Compound	Space group	Case	Theory	Remark	Result
V8Cr	I4/mmm	(101) surface, 5.6 Å film	PBEsol	-	surface energy per unit area 3.0 J m⁻²
CaGa₄Pd₂Si₂Sr	#5	-	PBEsol	-	bulk modulus K 86 GPa
Ir₂MoRh	#63	Mn on the Rh site (Mn_Rh), 1 in every 8 substituted	vdW-DF-cx	doubtful: it includes the strain energy of another functional's geometry	substitution energy -0.1 eV
NiRh₄	#71	-	PET-OMat-S (machine-learned potential)	-	bulk modulus K 235 GPa
(110)-oriented CoRhSnZn surface	#216	6.4 Å thick layer	HISS	doubtful	workfunction 4.6 eV
PbS₂Sn	#160	Ga on the Sn site (Ga_Sn), 1 in every 7 substituted	LDA	-	computed highest occupied to lowest unoccupied eigenvalue gap 0.000 eV
VNbO4	C2/c	(110) surface, 8.8 Å film	HSE12	-	magnetic moment per atom 0.3 Bohr magnetons per atom
HfK₂S₄Ti	#10	-	PET-MAD-S 1.6 (machine-learned potential)	-	average volume per atom 21 Å³/atom
(110)-oriented L10 RhV surface	-	21.0 Å thick layer	PBEsol	-	surface energy per unit area 2.9 J m⁻²
HfZr2Ag	-	(110) film, about 9 Å thick, with Nb for the outermost Zr	HISS	-	workfunction 3.7 eV
PtRh₃	#139	neutral Rh vacancy (V_Rh) (site 2 of 2), calculated in a cell of 32 atoms	r2SCAN	-	average outward breathing displacement of the defect's nearest neighbours -0.024 Å; displacement d_max of the most displaced host atom 0.044 Å
Sr2Ta5O9	P4/mmm	-	LDA	-	average DOS within approximately ±0.4 eV of the Fermi level 0.194 states/eV per atom
In₃O₁₄ScSi₄	#166	-	r2SCAN	-	m_h* (harmonic average over directions) 1.318 mₑ; polycrystalline shear modulus in the Voigt-Reuss-Hill approximation 121.3 GPa; Hill-averaged Young's modulus 315.3 GPa; ν (Hill average) 0.299; v_L (polycrystal) 8.560 km/s; isotropic aggregate V_S 4.580 km/s
Ge₂Pt₃Si₂	#12	-	r2SCAN	-	minimum interatomic distance 2.407 Å
CdSe	Pmmn	(100) surface, 8.6 Å film	PBEsol	-	surface energy per unit area 0.3 J m⁻²
In₂Ni₈P	#123	As on the P site (As_P), 1 in every 4 substituted	HSE06	-	substitution energy 1.0 eV
ScAl4N5	Cm	neutral Al vacancy (site 1 of 4), 50-atom cell, from the pure elements	PBEsol	-	ΔE_f 9.4 eV
F₅MgMo	#15	Na on the Mg site (Na_Mg), 1 in every 4 substituted	B3LYP	not the ground state	M_tot per cell 11 μ_B; maximum local spin moment 1.919 μ_B
Ge₂Mg₂PSb₃	#5	-	r2SCAN0	-	computed bandgap energy 2.0 eV
SSb₆Te₈	#8	-	r2SCAN+D3(BJ)	-	formation energy from the elements -0.1 eV atom⁻¹
HfNbS₂Te₂	#10	2D slab, 2-layer	rVV10	-	workfunction 4.8 eV
W2Co3Cu2Ni	C2	-	LAK	doubtful: it includes the strain energy of another functional's geometry	ΔE_mix vs. R32 W₂Co₃Ni₃ and R32 W₂Co₃Cu₃ -8.175 meV per atom
β-C₂CuRb	-	-	HSE06	-	computed bandgap energy 3.2 eV
Hf₆O	#148	Zr on the Hf site (Zr_Hf), 1 in every 24 substituted	r2SCAN	-	lattice parameter a 5.554 Å; unit cell dimension c 15.30 Å; mean separation between the doped site and its nearest neighbour (NN) 2.288 Å; volume change per atom 0.225 %
Al₅Co₂Ni₂Pt	#99	-	r2SCAN+rVV10	-	average DOS within approximately ±0.4 eV of the Fermi level 0.450 states/eV per atom
HfZrS2Se2	C2/m	sheet, 2 layers	HSE06+D3(BJ)	doubtful: the result may have an error that comes from the set-up or the analysis	m_e* 0.44 mₑ
(110)-oriented Ir₅MgW₄ surface	#123	7.9 Å thick layer	r2SCAN+D3(BJ)	doubtful: it includes the strain energy of another functional's geometry	surface energy per unit area 3.8 J m⁻²
Sr3Al11	C2/m	Tl substituting for Al (12-fold site), 1 in 22	optB88-vdW	-	average DOS within approximately ±0.4 eV of the Fermi level 0.390 states/eV per atom
(110)-oriented GaMnRh₂ surface	#225	4.2 Å thick layer	r2SCAN+rVV10	doubtful	average DOS within approximately ±0.2 eV of the Fermi level 0.796 states/eV per atom
S₃Sn₂Te	#6	Bi on the Sn site (Bi_Sn) (site 2 of 4), 1 in every 8 substituted	rVV10	-	average DOS within approximately ±0.4 eV of the Fermi level 0.308 states/eV per atom
(010)-oriented Ir₅V surface	#65	11.4 Å thick layer	r2SCAN	-	surface energy per unit area 2.9 J m⁻²
HfRhNi2	P4/mmm	-	optPBE-vdW	-	average DOS within approximately ±0.4 eV of the Fermi level 0.855 states/eV per atom; spin polarization P close to the Fermi level -9.36 %; maximum local spin moment 0.123 μ_B